Simulation summary

According to EAM (force field), WMo in Cmmm has a polycrystalline shear modulus in the Voigt-Reuss-Hill approximation of 140.0 GPa, a Young's modulus (Voigt–Reuss–Hill average) of 362.2 GPa, an energy relative to the CsCl-type phase of -11.30 meV/atom, a ν (Hill average) of 0.293, an aggregate compressional wave velocity VP of 5.715 km s⁻¹ and a polycrystalline shear wave velocity of 3.091 km s⁻¹.
According to r2SCAN, LiPt7 in Fm-3m (-0.8% uniaxial strain along [110]) has a N(E) within ~0.2 eV of EF of 1.060 states/eV per atom, an energy relative to the unstrained structure of 0.774 meV/atom and a σ (uniaxial, tension positive) of -2.143 GPa.
At the LDA level, lithium niobite (LiNbO₂) (uniaxial [0001] strain of -1.2%) shows an electron band mass of 1.63 mₑ.
At the r2SCAN0 level, ordered Si₀.₅Ge₀.₅ in P3m1, trigonal (biaxially strained by +1.5% in the (0001) plane) shows a calculated minimum direct band gap of 2.145 eV.
According to PBE+D3, AlGa3O6 in R3 (+1.6% biaxial strain in the (10-10) plane) has an electron band mass of 0.26 mₑ.
According to r2SCAN, Sc2GaN3 in I4/mmm has an atomic volume of 10.9 A^3/atom.
At the PBE+D3(BJ) level, Sn3S5Se in P3m1 (+2% uniaxial strain along [11-20]) shows a hole eff. mass (directional harmonic avg.) of 0.558 mₑ, an energy relative to the unstrained structure of 2.911 meV/atom and a σ (uniaxial, tension positive) of 2.020 GPa.
At the r2SCAN level, InAlN2 in R3m (on the lattice of InGaN2) shows a hole eff. mass (directional harmonic avg.) of 0.380 mₑ.
At the r2SCAN level, W₂CSi in P6̄m2, hexagonal shows an elastic-constant Debye temperature TD of 520.6 K.
At the MEAM (force field) level, LiMg in P6̄m2, hexagonal (biaxially strained by -1.5% in the (101̄0) plane) shows a wavenumber of the lowest-lying optical phonon at the Brillouin zone centre (negative if imaginary) of 87.11 cm^-1.
At the PBE level, W₂TiRuO₈ in P2/m, monoclinic (biaxially strained by +3% in the (001) plane) shows an atomic volume of 11.3 A^3/atom.
According to PBEsol+D3, In2AlN3 in P3m1 (-2% biaxial strain in the (0001) plane) has a calculated minimum direct band gap of 0.285 eV.
At the PBEsol level, Ga₂ScAlN₄ in R3m, rhombohedral shows a theoretical density of 5.785 g/cc, a mean NN distance of 2.106 Å, a lattice constant a of 3.014 Å, a unit-cell parameter c of 29.28 Å and a ⟨dNN⟩ (Ga site, 6-fold coordination) of 2.123 Å.
According to HSE06, CsO₃Cl in R3m, rhombohedral has a calculated band-gap energy of 7.09 eV.
At the PBEsol level, CoAl₂ in P3̄m1, trigonal (pressure: 8 GPa) shows a N(E) within ~0.2 eV of EF of 0.612 states/eV per atom, a DOS spin polarization near EF of 0.98 % and a max. atomic spin moment ms of 0.354 Bohr magnetons.
According to HSE06, ZnSnP₂ in P4̄m2, tetragonal has a calculated band-gap energy of 1.16 eV. In the lab, ZnSnP2 (I-42d) shows a band gap of 1.45 eV (298 K).
According to rSCAN, In₂GaAlO₆ in P6̄m2, hexagonal (biaxially strained by +1% in the (112̄0) plane) has an electron band mass of 0.26 mₑ.
According to PBEsol, PbMgSSe in Pmm2, orthorhombic has an atomic volume of 30.0 A^3/atom.
At the PBEsol level, Sr₂HfNbO₆ in P4/mmm, tetragonal shows an elastic modulus C33 of 357.6 GPa, an elastic modulus C44 of 65.08 GPa, a ν (Hill average) of 0.286, an aggregate compressional wave velocity VP of 6.666 km s⁻¹, a polycrystalline shear wave velocity of 3.647 km s⁻¹ and an elastic-constant Debye temperature TD of 509.6 K.
At the PBEsol level, MnCoPt₃Ni₃ in P4̄m2, tetragonal shows a net magnetization of 1.13 μB/atom.
At the MACE-MPA-0 (machine-learned potential) level, Zr4CN3 in Cmmm (+0.75% biaxial strain in the (001) plane) shows an energy relative to the unstrained structure of 2.140 meV/atom and an average in-plane stress (σxx + σyy)/2 (tensile > 0) of 3.657 GPa.
At the r2SCAN level, MoWO₅ in I4mm, tetragonal shows a N(E) within ~0.2 eV of EF of 0.381 states/eV per atom.
At the CHGNet 0.3.0 (machine-learned potential) level, MnCo2Ge in Fm-3m (at 8 GPa) shows an atomic volume of 11.4 A^3/atom.
According to PBEsol, ordered Hf₀.₆Zr₀.₄O₂ in R3̄m, rhombohedral (biaxially strained by +1.5% in the (101̄0) plane) has a hole eff. mass (directional harmonic avg.) of 0.707 mₑ, an energy relative to the unstrained structure of 5.012 meV/atom and an average in-plane stress (σxx + σyy)/2 (tensile > 0) of 5.196 GPa.
At the PBEsol level, Zr₂PtNi in Amm2, orthorhombic (biaxially strained by +0.75% in the (001) plane) shows a N(E) within ~0.2 eV of EF of 0.645 states/eV per atom, a mean carrier speed at the Fermi energy of 3.380 10⁵ m/s, an energy relative to the unstrained structure of 1.537 meV/atom and an average in-plane stress (σxx + σyy)/2 (tensile > 0) of 1.786 GPa.
According to PET-OMat-S (machine-learned potential), Hf₃SnO₈ in Amm2, orthorhombic (uniaxial [001] strain of +0.75%) has an atomic volume of 11.5 A^3/atom.
According to PET-MAD-S 1.6 (machine-learned potential), cubic perovskite LaAlO₃ (biaxially strained by -1% in the (001) plane) (remark: without LO-TO splitting) has a highest-frequency Γ mode without LO–TO splitting of 690 cm^-1.
At the PBEsol level, ordered TiGe₀.₅Si₁.₅ in P2/c, monoclinic (biaxially strained by -1% in the (001) plane) shows a N(E) within ~0.4 eV of EF of 0.357 states/eV per atom, an energy relative to the unstrained structure of 3.206 meV/atom and an average in-plane stress (σxx + σyy)/2 (tensile > 0) of -3.602 GPa.
According to r2SCAN, ordered NiCl₁.₅Br₀.₅ in C2/m, monoclinic (biaxially strained by +3% in the (001) plane) has a hole eff. mass (directional harmonic avg.) of 1.105 mₑ and a max. atomic spin moment ms of 1.582 Bohr magnetons.
According to r2SCAN, PdCoOSe in R3m, rhombohedral (remark: doubtful: it includes the strain energy of another functional's geometry) has a ΔEf of -0.43 eV atom⁻¹.
According to PBEsol, PbCuO₂ in P4/mmm, tetragonal has a theoretical density of 9.338 g/cc, a mean NN distance of 2.125 Å, a lattice constant a of 3.913 Å, a unit-cell parameter c of 3.517 Å and a ⟨dNN⟩ (Pb site, 8-fold coordination) of 2.630 Å.
According to PBE, BaTiO₂S in Pm, monoclinic (uniaxial [010] strain of -0.8%) has a lattice constant a of 4.920 Å, a b-axis lattice constant of 3.756 Å, a unit-cell parameter c of 5.017 Å, a theoretical density of 4.464 g/cc, a mean NN distance of 2.111 Å and a minimum distance from O to its nearest neighbors of 1.742 Å.